DFT results

Task: estimate the r2SCAN+rVV10 result for RbClF₂ (I4/mcm).
Answer: D_calc 3.33 g/cm3, E_compound − E_competing phases 7 meV atom⁻¹ and cohesive energy 2.82 eV per atom

Q: What does r2SCAN+rVV10 give for Cs4BeN2 (R-3m) (no spin)?
A: The D_calc is 4.91 g/cm3 and the cohesive energy is 2.48 eV per atom.

Q: What does r2SCAN meta-GGA give for Ce₃Y₂O₉ (C2) (no spin)?
A: The D_calc is 6.21 g/cm3 and the cohesive energy is 7.00 eV per atom.

Q: What does r2SCAN+rVV10 give for YAlBr6 (R3)?
A: The D_calc is 4.06 g/cm3, the E_compound − E_competing phases is 21 meV atom⁻¹ and the cohesive energy is 3.79 eV per atom.

Q: What does r2SCAN meta-GGA give for SmCuZnAs₂ (P3m1)?
A: The D_calc is 7.12 g/cm3 and the E_compound − E_competing phases is -2 meV atom⁻¹.

Q: What does r2SCAN+rVV10 give for Ca₂PdH₄ (I4/mmm)?
A: The D_calc is 3.69 g/cm3, the E_compound − E_competing phases is 153 meV atom⁻¹, the cohesive energy is 3.11 eV per atom and the D(EF) is 0.38 per eV per atom.

Q: What does r2SCAN meta-GGA give for zinc gallate (ZnGa₂O₄) (Imma)?
A: The D_calc is 6.22 g/cm3, the E_compound − E_competing phases is 57 meV atom⁻¹ and the cohesive energy is 4.60 eV per atom.
In experiments on ZnGa2O4 (spinel, Fd-3m), the density is 6.17 g/cm³ (single crystal).

Task: estimate the GGA-PBEsol result for Li₂Ga₃ (P4/mbm).
Answer: D_calc 4.49 g/cm3 and D(EF) 0.28 per eV per atom